Computed values

SevenNet-l3i5 (machine-learned potential) predicts that a nanosheet of Hf₂S₄SeTe₃V₂ has an E_mix (reference: HfVS₂Te₂ and HfVS₂Se₂ sheets of the same type) of -5.463 meV per atom.